Ruddlesden-Popper Sr5Ti4O13 with 1 K for Sr and 1 Ta for Ti in 2 formula units, lowest arrangement found, stress-free, space group C2, the ideal Ruddlesden-Popper cell's axes a ≤ b by PBEsol on r2SCAN+rVV10 geometries (remark: not checked against measurements) => mean Born effective charge of Ti along a 6.97 e, mean Born effective charge of Ti along b 6.96 e, mean Born effective charge of Ti along c 5.77 e, mean Born effective charge of Ta along a 7.88 e, mean Born effective charge of Ta along b 7.91 e, mean Born effective charge of Ta along c 6.77 e